Computed values

- PtSi3 on a-Al2O3: r²SCAN with HSE06 band edges (remark: a learned potential made the glass; doubtful) EF − Ev at the interface 4.25 eV
- P-4m2 InGaAs2(112) [zincblende (110)] on Pm-3m BaSnO3(110), fit 3: r²SCAN+rVV10 with HSE06 band edges Ev(film) - Ev(substrate) 3.14 eV, Ec(film) - Ec(substrate) 1.12 eV